In4PAs2Sb (space group P3m1), Se-for-P substitution, 1/4 substitution; r2SCAN; a: 4.400 Å; unit cell dimension c: 14.29 Å; average of the 4 shortest interatomic distances from the doping site: 2.798 Å; lattice volume change on a per-atom basis: 1.750 %